When a pair made of As substituting for Si and vanadium substituting for Si in 4H-SiC (P63mc, no. 186) (4H polytype, charge 0, spin 1, on the hexagonal site of Si and the quasi-cubic site of Si, about Cs symmetry, nucleus: Si with 4 C at 1.84 to 1.90 Å, 3.09 Å from the atom with the most spin, mean of 2 alike) is calculated with r²SCAN on HSE06 geometries, the net spin on the atom (in its Voronoi cell) is 0.011 electrons.